First-principles data

Compound, System, Theory, Remark, ¹⁷O quadrupole coupling constant (C_Q) [MHz]
amorphous phase of In-Ga-Zn-O with 2:1:2 cation stoichiometry, "O atom (bonded to 3 In; to 3 In and 1 Ga without the defect; 3.58 Å from the defect) at an O vacancy (charge +2; the missing O was bonded to 2 In, 1 Ga and 1 Zn; nearest metals Zn at 1.9 Å, Ga at 2.0 Å, In at 2.4 Å, In at 2.6 Å and Ga at 3.3 Å)", HSE06 on r²SCAN geometries, such values missed their lab check; a learned potential made the glass, 2.93